First-principles data

When the antimony monovacancy (V_Sb) in cubic aluminum antimonide (+3 charge state, 1 × 10²⁰ defects per cm³, excluding phonon scattering by free carriers) is calculated with HSE06 (partly with r²SCAN force constants) + T-matrix and Boltzmann transport (remark: the same calculation in r2SCAN missed its lab check on dopants that give free carriers; the defect's scattering is probably a little low; a lower structure may have been missed; this charge state may not be the stable one), the reduction of the lattice thermal conductivity at 300 K is 80 % and the added thermal resistivity at 300 K is 58 m K/kW.
When Y on the Ga site (Y$_{Ga}$) in alpha-gallium oxide (charge state 0, defect concentration 1×10²⁰ cm⁻³, orientational average) is calculated with HSE06 (partly with r²SCAN force constants) + T-matrix and Boltzmann transport (remark: the same calculation in r2SCAN missed its lab check), the reduction of the lattice thermal conductivity at 300 K is 10 % and the added thermal resistivity at 300 K is 7.8 m K/kW.
When Ga on the Si site (Ga$_{Si}$) in β-silicon nitride (q = -1, defect density 1×10²⁰ cm⁻³, without phonon-carrier scattering, orientational average) is calculated with PBEsol (partly with r²SCAN force constants) + T-matrix and Boltzmann transport (remark: the same calculation in r2SCAN missed its lab check on dopants that give free carriers; the defect's scattering is probably a little low; this method makes the pure crystal's conductivity far too high; a defect's relative effect may be much too large), the reduction of the lattice thermal conductivity at 300 K is 52 %.
When Sn on the P site (Sn$_{P}$) in zinc-blende gallium phosphide [F$\bar{4}$3m, #216] (-1 charge state, 1 × 10²⁰ defects per cm³, excluding phonon scattering by free carriers) is calculated with HSE06 (partly with r²SCAN force constants) + T-matrix and Boltzmann transport (remark: the same calculation in r2SCAN missed its lab check on dopants that give free carriers; the defect's scattering is probably a little low), the reduction of the lattice thermal conductivity at 300 K is 64 % and the added thermal resistivity at 300 K is 16 m K/kW.